Calculated properties

Q: What does HSE12s give for the (112̄0) surface plane of hexagonal magnesium copper phosphide MgCuP [P6₃mc, No. 186] (film thickness 5.9 Å) (remark: doubtful: the cells may differ in a second way, such as a distortion that only some of them made, so their differences needn't come from the stated change)?
A: The electron affinity is 3.21 eV.

Task: estimate the DFT (r2SCAN) result for a (10-10) film of hafnium zinc carbide Hf₂ZnC (ca. 8 Å thick, in the ordered crystal's own setting, outermost Zn sites occupied by In).
Answer: density of states within about 0.2 eV of the Fermi level 0.569 states/eV per atom

Task: estimate the GW (G0W0@r²SCAN) result for a Ge-on-Si substitution (Ge(Si)) in monoclinic CaAl₂SiO₆ [Cc, No. 9] (1-in-4 replacement).
Answer: calculated widest gap near the Fermi level 7.202 eV and calculated gap between filled and empty levels 7.202 eV

Q: What does DFT (r2SCAN) give for a neutral Ca-on-In antisite (Ca(In)) in orthorhombic Ca₅InGa₂ intermetallic [Fmmm, No. 69] (32 atoms/cell)?
A: The mean outward shift of the defect site's first shell of neighbours is 0.176 Å and the largest shift of a host atom is 0.226 Å.

Task: estimate the rev-vdW-DF2 result for Rh substituting for Al in Pt3Al [P4/mbm] (1 in 8) (remark: doubtful: it includes the strain energy of another functional's geometry).
Answer: substitution energy 3.81 eV

Q: What does vdW-DF give for a Na-on-Lu substitution (Na(Lu)) in zircon-type LuVO₄ (1-in-6 replacement)?
A: The net spin moment of the cell is 1.999 μB and the largest spin moment on one atom is 0.165 μB.

Task: estimate the DFT (LDA) result for the (110) surface plane of monoclinic gold oxide AuO [P2₁/c, No. 14] (film thickness 7.8 Å) (remark: doubtful: it includes the strain energy of another functional's geometry).
Answer: surface energy 1.26 J/m²

Task: estimate the DFT (LDA) result for a sheet of HfZrS2Se2 [P21/m] (4 layers) (remark: doubtful: the k-points may have missed a band edge, or a crossing of bands).
Answer: electron affinity 5.48 eV

Q: What does DFT (PBEsol) give for tetragonal Ag₂In₃ intermetallic [P4/mbm, No. 127] (remark: doubtful)?
A: The density of states within about 0.2 eV of the Fermi level is 0.378 states/eV per atom.

Task: estimate the hybrid DFT (HSE06) result for Cd5S3Se2 [Immm].
Answer: calculated widest gap near the Fermi level 0.629 eV and calculated gap between filled and empty levels 0.629 eV

Q: What does r²SCAN+rVV10 give for a W-on-Zr substitution (W(Zr)) in monoclinic Hf₃Zr₂CN₄ [C2/m, No. 12] (1-in-6 replacement)?
A: The density of states within about 0.4 eV of the Fermi level is 0.299 states/eV per atom.

Task: estimate the DFT (r2SCAN) result for Cd substituting for Zn (next to 2 Ni and 7 Zn) in NiZn6 [Cmcm] (1 in 24).
Answer: density of states within about 0.4 eV of the Fermi level 0.251 states/eV per atom

Q: What does DFT (PBEsol) give for a (10-10) film of Ti6CuTe2 (about 12 Å thick (on the ordered crystal's own axes), with Zr for the outermost Ti)?
A: The mean distance to the nearest neighbour is 2.625 Å, the height between the outermost atoms is 10.78 Å and the distance from a replaced site to the nearest atom of the rest of the film is 2.761 Å.

Q: What does hybrid DFT (HSE06) give for monoclinic MgAs₃P [Pc, No. 7]?
A: The median energy of the optical transitions is 4.796 eV and the energy of mixing from MgP4 and MgAs4 in the P21/c structure is 22.21 meV/atom.

Q: What does hybrid DFT (HSE06) give for the (001) surface plane of monoclinic Sr₃Au₄Cu₂ intermetallic [C2/m, No. 12] (film thickness 8.4 Å)?
A: The work function is 3.05 eV.

Q: What does DFT (r2SCAN) give for the (110) surface plane of tetragonal Hf₃TaMn₄ intermetallic [P4/mmm, No. 123] (film thickness 10.9 Å)?
A: The calculated band gap is 0.00 eV.

Q: What does PET-OMAD-S (machine-learned potential) give for the (100) surface of Sc4STe5 [C2/m] (8.4 Å film)?
A: The surface energy is 0.27 J/m².

Q: What does HSEsol give for the (100) surface plane of tetragonal strontium cobalt nickel phosphide SrCoNiP₂ [I4̄m2, No. 119] (film thickness 5.7 Å)?
A: The density of states within about 0.2 eV of the Fermi level is 0.178 states/eV per atom, the spin polarisation near the Fermi level is -6.10 % and the largest spin moment on one atom is 1.532 μB.

Task: estimate the r²SCAN+rVV10 result for D019 Fe3Ga [P63/mmc].
Answer: density of states within about 0.4 eV of the Fermi level 0.595 states/eV per atom, spin polarisation near the Fermi level -43.28 % and largest spin moment on one atom 2.605 μB
In experiments on Fe3Ga (Fm-3m), the ordered moment is 2.18 μB (for Fe, 298 K, site D).

Q: What does rev-vdW-DF2 give for an In-on-Ti substitution (In(Ti)) in monoclinic ordered Zr₀.₅Ti₀.₅Te₂ [P2/m, No. 10] (1-in-4 replacement)?
A: The density of states within about 0.4 eV of the Fermi level is 0.442 states/eV per atom.

Task: estimate the WC result for the (100) surface of LaCoSb2 [P4/nmm] (6.5 Å film) (remark: doubtful).
Answer: density of states within about 0.2 eV of the Fermi level 1.075 states/eV per atom and spin polarisation near the Fermi level -22.33 %

Task: estimate the DFT (PBEsol) result for a (110) film of HfTiMoNi intermetallic (approx. thickness 9 Å, Fe instead of the outermost Ni).
Answer: mean distance to the nearest neighbour 2.578 Å, height between the outermost atoms 6.746 Å and distance from a replaced site to the nearest atom of the rest of the film 2.454 Å

Task: estimate the HSE12 result for the (001) surface of LaBiO4 [C2/c] (10.3 Å film).
Answer: ionization energy 6.99 eV

Q: What does sX-LDA give for a neutral Ga-on-Sc antisite (Ga(Sc)) (site 1 of 2) in tetragonal ordered Sc₀.₃₇₅Ga₀.₃₇₅Al₀.₂₅N [P4̄, No. 81] (32 atoms/cell)?
A: The calculated widest gap near the Fermi level is 3.632 eV and the calculated gap between filled and empty levels is 3.632 eV.

Q: What does DFT (r2SCAN) give for a neutral Ca-on-Sr antisite in SrCaIr2Si2 [P4mm] (24-atom cell, from the pure elements)?
A: The formation energy is -0.06 eV.

Q: What does PBEsol+DMFT give for a Cr-on-Ti substitution (Cr(Ti)) in titanium nitride TiN (1-in-16 replacement)?
A: The largest lasting moment of a d shell in the paramagnet is 2.073 μB and the largest instantaneous moment of a d shell is 2.537 μB.

Q: What does r²SCAN+D3(BJ) give for the (010) surface plane of monoclinic ZnGePAs [Cc, No. 9] (film thickness 11.8 Å)?
A: The electron affinity is 4.56 eV.

Task: estimate the PBEsol+DMFT result for orthorhombic nickel bismuth oxide NiBi₂O₆ [Pnnm, No. 58].
Answer: largest lasting moment of a d shell in the paramagnet 0.244 μB and largest instantaneous moment of a d shell 1.248 μB

Q: What does DFT (r2SCAN) give for rhombohedral tantalum vanadium silicide Ta₃V₃Si₂ [R32, No. 155]?
A: The density of states within about 0.4 eV of the Fermi level is 1.072 states/eV per atom, the shear modulus (Hill average) is 67.84 GPa, the Young's modulus (Hill average) is 183.0 GPa, the energy of mixing from V3Si and Ta3Si in the Pm-3n structure is 33.52 meV/atom, the Poisson's ratio (Hill average) is 0.349 and the longitudinal speed of sound in a polycrystal is 5.254 km/s.

Q: What does DFT (r2SCAN) give for tetragonal hafnium copper sulfide Hf₄CuS₈ [I4̄m2, No. 119]?
A: The density of states within about 0.4 eV of the Fermi level is 0.287 states/eV per atom.

Task: estimate the DFT (r2SCAN) result for the (110) surface of Ca2LaZn3 [P4/mmm] (10.2 Å film).
Answer: work function 2.96 eV

Q: What does DFT (r2SCAN) give for O substituting for F (site 4 of 6) in InCrBF6 [P1] (16.7% O)?
A: The net spin moment of the cell is 3 μB and the largest spin moment on one atom is 2.657 μB.